First-principles data

zinc titanium selenide (Zn2TiSe4) (I-42m) was studied in DFT-PBEsol, where its Hill-averaged shear modulus GH equals 16.43 GPa, its polycrystalline Young's modulus (Hill) equals 42.40 GPa, its elastic constant C11 equals 48.94 GPa, its elastic constant C12 equals 25.72 GPa and its elastic constant C13 equals 26.33 GPa. Within DFT-PBEsol, iron lithium zinc germanide (Fe8Li3ZnGe4) (I4/mmm) is found to have a formation enthalpy of 0.10 eV atom⁻¹. cadmium copper zinc selenide (CdCuZn2Se4) (I-42m) was studied in DFT-r2SCAN, where its formation enthalpy equals -0.61 eV atom⁻¹. Hf2CrIr intermetallic (P4/mmm) was studied in DFT-PBEsol, where its formation enthalpy equals -0.44 eV atom⁻¹. Within SCC-DFTB (tight binding), C (C2/m) (uniaxial [100] strain of -0.5%) is found to have a CBM effective mass of 0.85 m0. Experimentally, unstrained C (diamond, Fd-3m) has an electron mass of 0.386 m_e (single crystal, conductivity, time-resolved cyclotron resonance). Mg4RuCu3 intermetallic (P4/mmm) was studied in r²SCAN-L, where its cell volume per atom equals 15.1 Å^3/atom. Within SG4, ZnTe (F-43m) is found to have a hole eff. mass (directional harmonic avg.) of 0.188 m0. When ZnTe (F-43m) is measured, the hole mass is 0.65 m_e (zincblende). Within PET-OMAD-S (machine-learned potential), rubidium zinc sulfide (Rb2ZnS2) (Ibam) is found to have a lowest optical phonon frequency at Γ (imaginary shown as negative) of 57.88 cm⁻¹. Within DFT-HSE06, RbCaSbI6 (P312) is found to have a calculated Eg^dir of 3.287 eV, a Hill-averaged shear modulus GH of 3.43 GPa, a polycrystalline Young's modulus (Hill) of 9.06 GPa, an elastic constant C11 of 18.29 GPa, an elastic constant C12 of 9.63 GPa and an elastic constant C13 of 6.06 GPa. Within DFT-PBEsol, Ba3SeO6 (R-3) is found to have a CBM effective mass of 0.60 m0. HfZr (P-6m2) (+3% biaxial strain in the (0001) plane, other dimensions held) was studied in DFT (LDA), where its calculated bandgap energy equals 0.00 eV. Sr12Si3GeO4 (Pm) (under uniaxial strain of +3% in the [001] direction, other dimensions fixed) was studied in DFT-PBEsol, where its hole eff. mass (directional harmonic avg.) equals 0.156 m0, its strain energy Es equals 5.437 meV per atom and its axial stress under uniaxial loading (tensile positive) equals 2.276 GPa. Zr2MnZn intermetallic (P4/mmm) was studied in PET-OMat-S (machine-learned potential), where its cell volume per atom equals 17.4 Å^3/atom. Sc3Co2Al4 intermetallic (P-6) (ferromagnetically ordered) was studied in TPSS, where its net magnetization equals 0.08 μB per atom. AlBSb2 (R3m) (under biaxial strain of +1.5% in the (10-10) plane) was studied in DFT-r2SCAN, where its DOS near EF (about ±0.2 eV) equals 0.023 states/eV per atom, its strain energy Es equals 5.161 meV per atom and its average in-plane stress (tensile positive) equals 2.295 GPa. Within DSH, SeS (P1) (under biaxial strain of +1% in the (001) plane) is found to have a calculated Eg^dir of 3.439 eV.